Simulation summary

Crystal; Space group; System; Functional; Remark; Result
cubic ZnBe3O4; P-43m; -; HSE; -; calculated band gap 6.3 eV
tetragonal Y4Rh3Pt9; I4/mmm; -; r²SCAN; -; bulk modulus 184 GPa
trigonal Be15Al4O21; P31m; -; a fit to the RPA's screening (on r2SCAN's bands); -; inverse range of the screening 1.51 Å⁻¹
tetragonal BeCO3; I4_1/acd; -; HSE; -; calculated least direct gap 8.03 eV
orthorhombic Ni3InC; Cmcm; -; r²SCAN; -; magnetic moment 0.0 μB per atom
cubic PtIn; P2_13; -; r²SCAN; -; "density 14.32 g/cm³; cohesive energy 4.57 eV/atom; states at Fermi level 0.277 per eV per atom"
Mg24Ti5RuN24; P1; -; r2SCANh; -; calculated band gap 1.3 eV
In5Ga2Al5TeS17; P1; Be on Al's site; the study of a defect (r2SCAN, against HSE06's band edges); -; defect's formation energy in mid-gap, under the growth that favours it 0.75 eV
MgAl2Te4; I-42m; -; r2SCAN+rVV10; -; magnetic moment 0.0 μB per atom
KNi2Ga4; P4/mmm; -; r²SCAN; the magnetic order is undecided; magnetic moment 0.1 μB per atom
HgZnSn2P4; I-4; -; r2SCAN+rVV10; -; magnetic moment 0.0 μB per atom
Ni2TiRe2TeO14; P3; -; r2SCAN+U+rVV10; the magnetic order is undecided; "largest atomic moment 1.72 μB; magnetisation 0.00 T; lead of parallel spins over the best other order -1.5 meV per magnetic atom"